Compound; Space group; Functional; Remark; Calculated Eg,dir^TASK − Eg,fund^TASK [eV]
Mg2AsN3; Cmc21, #36; TASK; -; 0.20
AlSe (aluminium monoselenide); P63/mmc, #194; TASK; -; 1.13
TbAsO4; I41/amd; TASK; 4f levels left out; 0.00
Sr2ScF7; P21/c; TASK; -; 0.02